Calculated properties

the polar Pca2₁ phase of Hf$_{0.5}$Zr$_{0.5}$O$_{2}$ with 6.25 cat.% Ce (Hf$_{15}$Zr$_{15}$Ce$_{2}$O$_{64}$ SQS supercell, one configuration, matched to the polar phase's (001) plane at -3% biaxial strain, own lowest-energy orientation) was studied in r2SCAN meta-GGA (remark: not checked against measurements), where its pseudocubic short-axis length equals 4.926 Å, its second-longest pseudocubic lattice parameter equals 5.127 Å and its max(a$_{pc}$, b$_{pc}$, c$_{pc}$) equals 5.344 Å.

P21/c ZrO$_{2}$ co-doped with 6.25% La and 6.25% Al on the cation sublattice, charge-compensated by vacancies on 3.12% of O sites (stress-free, Zr$_{28}$La$_{2}$Al$_{2}$O$_{62}$ SQS supercell, one configuration) was studied in r2SCAN meta-GGA (remark: not checked against measurements), where its pseudocubic short-axis length equals 5.178 Å, its second-longest pseudocubic lattice parameter equals 5.231 Å and its max(a$_{pc}$, b$_{pc}$, c$_{pc}$) equals 5.301 Å.

Within DFT (PBEsol), ZrO$_{2}$ in the tetragonal P42/nmc structure with Bi replacing 18.8% of the cations, charge-balanced by vacancies on 4.69% of the O sites (stress-free, Zr$_{26}$Bi$_{6}$O$_{61}$ SQS supercell, one configuration) (remark: not checked against measurements; the tetragonal cell is distorted, and is tetragonal only on average) is found to have a pseudocubic short-axis length of 5.155 Å, a second-longest pseudocubic lattice parameter of 5.162 Å and a max(a$_{pc}$, b$_{pc}$, c$_{pc}$) of 5.215 Å.

Within r2SCAN+rVV10, Sc-substituted m-phase ZrO$_{2}$ (P21/c) with a Sc cation fraction of 6.25% and a compensating O-vacancy fraction of 1.56% (Zr$_{30}$Sc$_{2}$O$_{63}$ SQS supercell, one configuration, matched to the polar phase's (111) plane at -1% biaxial strain, own lowest-energy orientation) (remark: not checked against measurements; the monoclinic phase is strongly distorted) is found to have a pseudocubic short-axis length of 5.078 Å, a second-longest pseudocubic lattice parameter of 5.172 Å and a max(a$_{pc}$, b$_{pc}$, c$_{pc}$) of 5.358 Å.

orthorhombic antipolar HfO$_{2}$ (space group No. 61, Pbca) containing uncompensated oxygen vacancies on 1.56% of the O sublattice (Hf$_{32}$O$_{63}$ cell, energetically most favorable orientation of this phase when held to the polar phase's (111) plane at 0% equibiaxial strain) was studied in r2SCAN+rVV10 (remark: not checked against measurements), where its pseudocubic short-axis length equals 5.000 Å, its second-longest pseudocubic lattice parameter equals 5.038 Å and its max(a$_{pc}$, b$_{pc}$, c$_{pc}$) equals 5.223 Å.

Within r2SCAN meta-GGA, tetragonal (P42/nmc) Hf0.5Zr0.5O2 with Sr on 6.25% of the cation sites and compensating vacancies on 3.12% of the O sites (clamped to the polar phase's (001) plane at -2% biaxial strain, in its own lowest orientation, one quasi-random Hf15Zr15Sr2O62 cell) (remark: not checked against measurements; the tetragonal cell is distorted, and is tetragonal only on average) is found to have a pseudocubic short-axis length of 4.957 Å, a second-longest pseudocubic lattice parameter of 5.184 Å and a max(a$_{pc}$, b$_{pc}$, c$_{pc}$) of 5.233 Å.

tetragonal (P42/nmc) Hf0.5Zr0.5O2 with Sn on 6.25% of the cation sites and uncompensated vacancies on 1.56% of the O sites (stress-free, one quasi-random Hf15Zr15Sn2O63 cell) was studied in HSE06 hybrid DFT (remark: not checked against measurements; the tetragonal cell is distorted, and is tetragonal only on average), where its pseudocubic short-axis length equals 5.074 Å, its second-longest pseudocubic lattice parameter equals 5.075 Å and its max(a$_{pc}$, b$_{pc}$, c$_{pc}$) equals 5.220 Å.

Within DFT-LDA, Pca2₁ Hf$_{0.5}$Zr$_{0.5}$O$_{2}$ with 6.25% Y on cation sites, compensated by vacancies on 1.56% of O sites (Hf$_{15}$Zr$_{15}$Y$_{2}$O$_{63}$ SQS supercell, one configuration, matched to the polar phase's (111) plane at -3% biaxial strain, own lowest-energy orientation) (remark: not checked against measurements) is found to have a pseudocubic short-axis length of 4.976 Å, a second-longest pseudocubic lattice parameter of 5.009 Å and a max(a$_{pc}$, b$_{pc}$, c$_{pc}$) of 5.133 Å.